With LDA, we obtain for In2GaSb3 (Cmc21) (remark: doubtful: it includes the strain energy of another functional's geometry) a formation energy of -0.06 eV/atom.
With r²SCAN, we obtain for RuCoSi₄ (#166) (external pressure of 6 GPa) a lattice constant a of 3.679 Å, a lattice constant c of 20.37 Å, a density of 5.683 g/cm³, a mean distance to the nearest neighbour of 2.282 Å, a shortest distance from Ru to its first shell of neighbours of 2.423 Å and a longest distance from Ru to its first shell of neighbours of 2.536 Å.
Calculations on ordered GeS₀.₅Se₀.₅ (#38) with LDA yield an electron effective mass of 0.25 m_e.
Calculations on ZnO (F-43m) (+1.5% uniaxial strain along [111]) with PBE+D3(BJ) yield a computed band gap of 0.73 eV. When unstrained ZnO (zinc blende, F-43m) is measured, the band gap is 3.27 eV.
With r²SCAN, we obtain for Ge₂ZrSiO₆ (#25) an electron effective mass of 0.39 m_e.
With PBE+U, we obtain for CuCoW₂O₈ (#15) a largest spin moment on one atom of 2.740 μB.
Calculations on ordered K₀.₇₅Na₀.₂₅Au₂ (#156) with PBE yield a density of states within about 0.4 eV of the Fermi level of 0.244 states/eV per atom.
With PBEsol, we obtain for ordered In₀.₅Ga₁.₅O₃ (#146) (remark: doubtful: it includes the strain energy of another functional's geometry) a formation energy of -1.83 eV/atom.
Calculations on Ca₂H₃PO₆ (#189) (+1.2% [0001] uniaxial strain) with r²SCAN yield a computed smallest direct gap of 2.089 eV.
Calculations on PbAl₂GeO₆ (#164) with LDA yield a density of states within about 0.2 eV of the Fermi level of 0.114 states/eV per atom.
Calculations on natisite-type Li₂TiGeO₅ (external pressure of 10 GPa) with rigid-ion Morse (force field) (remark: doubtful: it relaxed to a cell whose proportions differ from the given one's by over 8%) yield a volume of 9.8 Å³/atom.
Calculations on LiSrGaP₂ (#119) (+1% [110] uniaxial strain) with PBEsol yield an energy relative to the unstrained cell of 0.456 meV/atom and a uniaxial stress, positive in tension of 0.797 GPa.
Calculations on PtAs2O6 (P-31m) with PBEsol yield a density of states within about 0.2 eV of the Fermi level of 0.362 states/eV per atom.
With PET-MAD-S 1.6 (machine-learned potential), we obtain for Ga₄NPAs₂ (#160) a volume of 19.1 Å³/atom.
Calculations on BaSrZrTiO₆ (#25) (uniaxially strained by -2.4% along [001], zero transverse strain) with PBEsol yield a computed smallest direct gap of 2.360 eV.
With PET-MAD-S 1.6 (machine-learned potential), we obtain for HfTiNbN3 (P3m1) (remark: without LO-TO splitting) a highest zone-center phonon of 551 cm-1.
With rVV10, we obtain for SnPbSeTe (#6) a density of 6.784 g/cm³, a mean distance to the nearest neighbour of 3.052 Å, a lattice constant a of 4.573 Å, a lattice constant b of 4.492 Å, a lattice constant c of 12.69 Å and a β of the conventional cell of 90.76 °.
With r²SCAN, we obtain for zinc-blende tin antimonide a density of 5.005 g/cm³, a mean distance to the nearest neighbour of 2.959 Å, a lattice constant a of 6.834 Å and a shortest distance from Sn to another atom of 2.959 Å. When SnSb (B1, Fm-3m) is measured, the density is 6.94 g/cm³.
Calculations on NbSi₆C₇ (#160) ((0001) in-plane biaxial strain of -1%) with r²SCAN yield a density of states within about 0.4 eV of the Fermi level of 0.165 states/eV per atom, an energy relative to the unstrained cell of 3.827 meV/atom and a mean in-plane stress, positive in tension of -5.784 GPa.
With LAK, we obtain for NaGaP₂S₇ (#5) a computed smallest direct gap of 2.627 eV.
With PBE, we obtain for B2 ErZn (Pm-3m) (remark: not the ground state) a density of states within about 0.2 eV of the Fermi level of 7.935 states/eV per atom, a mean Fermi velocity of 0.472 10⁵ m/s, a spin polarisation near the Fermi level of -92.32 % and a largest spin moment on one atom of 2.411 μB.
With PBEsol, we obtain for KAg₂SbTe₄ (#121) a lattice constant a of 7.315 Å, a lattice constant c of 10.50 Å, a density of 5.243 g/cm³ and a mean distance to the nearest neighbour of 2.843 Å.
Calculations on Mg₂HgSeTe₂ (#119) (at the lattice parameters of Cd₂HgSeTe₂) with PET-OMAD-S (machine-learned potential) yield an elastic constant C44 of 15.69 GPa, a Poisson's ratio (Hill average) of 0.354, a longitudinal speed of sound in a polycrystal of 3.138 km/s, a transverse speed of sound in a polycrystal of 1.490 km/s and an elastic Debye temperature of 156.8 K.
With PET-OMAD-S (machine-learned potential), we obtain for CaMg₂Bi₂ (#164) ((0001) in-plane biaxial strain of -0.5%) an energy relative to the unstrained cell of 0.367 meV/atom and a mean in-plane stress, positive in tension of -0.406 GPa.
Calculations on InB₄Ge (#47) with PBE yield a formation energy of 0.55 eV/atom.
Calculations on CoNi3Si4 (R3) with r²SCAN yield a density of states within about 0.2 eV of the Fermi level of 0.260 states/eV per atom.
Calculations on Mg2AsI (R3m) with PBE+D3(BJ) yield a volume of 30.6 Å³/atom.
Calculations on TaNbW₂Al₁₂ (#47) with PBEsol yield a formation energy of -0.24 eV/atom.
With MACE-MPA-0 (machine-learned potential), we obtain for TiNb₃Co₈ (#115) a bulk modulus of 217 GPa.
Calculations on Pb₃Ge₃WO₁₂ (#146) ((0001) in-plane biaxial strain of +2%) with PBEsol (remark: doubtful) yield an electron effective mass of 2.12 m_e.
With r2SCAN+D3(BJ), we obtain for AsI3 (R-3) (+1% uniaxial strain along [1-100]) a lattice constant a of 7.244 Å, a lattice constant c of 20.64 Å, a density of 4.866 g/cm³, a mean distance to the nearest neighbour of 2.665 Å, a shortest distance from As to its first shell of neighbours of 2.665 Å and a longest distance from As to its first shell of neighbours of 3.234 Å. When unstrained AsI3 (hR8, R-3) is measured, a = 7.18 Å. When unstrained AsI3 (hexagonal, R-3) is measured, the density is 4.73 g/cm³ (298 K).
Calculations on ordered Mg₀.₅Zn₀.₅O (#216) with PBEsol yield an energy relative to the P-4m2 order of 2.456 meV/atom.